Simulation summary

Compound  Space group  Case  Functional  Remark  Result
PbAs$_2$Sb$_2$O$_9$  #139  -  PBE  -  crystallographic density D$_x$ 5.735 g/cm³; nearest-neighbor distance averaged over all atoms 2.023 angstrom; unit-cell parameter a 4.105 angstrom; lattice constant c 25.58 angstrom; average Sb-site bond length (6 nearest neighbors) 2.055 angstrom
Pb$_2$FeV$_2$O$_8$  #11  -  r2SCAN  -  maximum local spin moment 3.600 μB
Ba$_2$MgF$_6$  #164  -  BLYP+D3(BJ)  -  hole effective mass (harmonic mean over directions) 7.135 m₀
W2Mo2S7Se  P3m1  -  PBE+D3(BJ)  doubtful  m$_e$* 0.69 m₀
molybdenum ditelluride (MoTe$_2$)  -  free-standing 2D crystal  PBE  -  frequency of the lowest Γ-point optical mode (negative values denote imaginary frequencies) 111.7 cm⁻¹
ZrSi2O6  C222  -3% biaxial strain in the (100) plane  LDA  doubtful  hole effective mass (harmonic mean over directions) 2.321 m₀
KGaSSe  -  sheet  LDA  doubtful  work function 6.0 eV
Pb3Ge2Sn  P3m1  -  MACE-MPA-0 (machine-learned potential)  doubtful: it relaxed to a cell whose proportions differ from the given one's by over 8%  ΔH$_f$ 0.2 eV atom⁻¹